Compound	Symmetry	Theory	Specific surface energy [J m-2]
GeMoTc₂(001) surface	P4₂/mmc, tetragonal	DFT-r2SCAN	1.78